Task: estimate the hybrid DFT (HSE06) result for the Zr(Al)–Mg(Al) center in alpha-Al₂O₃ (R-3c, no. 167) (charge +1, spin 1/2, about C1 symmetry, nucleus: Al with 6 O at 1.85 to 1.96 Å, 1.94 Å from the atom with the most spin) (remark: the isotropic part lacks core polarization).
Answer: isotropic ²⁷Al HFCC -13.3 MHz and b(²⁷Al) = (A∥ − A_iso)/2 0.84 MHz

Task: estimate the PBEsol on HSE06 geometries result for the point defect Mo(Al) in AlN (charge -1, spin 2, about C1 symmetry, nucleus: Al with 4 N at 1.86 to 1.91 Å, 3.13 Å from the atom with the most spin) (remark: the isotropic part lacks core polarization).
Answer: isotropic ²⁷Al HFCC 6.86 MHz and b(²⁷Al) = (A∥ − A_iso)/2 0.43 MHz